DFT results

bare TiN(100), reaction MoO2(acac)2 → C10H13MoO6* + H* (by C-H scission, on the surface's metal atoms; MoO2(acac)2 = bis(acetylacetonato)dioxomolybdenum) at a full inhibitor layer of aniline (bound by aniline → C6H6N* + ½ H2; 4.5 per nm²), less one molecule per cell,, 1.78 nm² cell by rev-vdW-DF2//r2SCAN+rVV10 (remark: not checked against measurements; from a constrained structure, not a true saddle; its electronic state is in doubt; other bonds change too) => reaction barrier from the adsorbed state 1.17 eV
hydroxylated monoclinic HfO2(-111) surface with 2.3 terminal and 2.3 bridging OH groups per nm², reaction OH* + BuSH → SBu* + H2O (BuSH = butanethiol), 1.31 nm² supercell by HSE06-D3(BJ)//r2SCAN+rVV10 (remark: r2SCAN+rVV10 missed its lab check on barriers; a lower path may exist) => reaction barrier from the adsorbed state 0.37 eV, apparent activation energy relative to the separated reactants -0.99 eV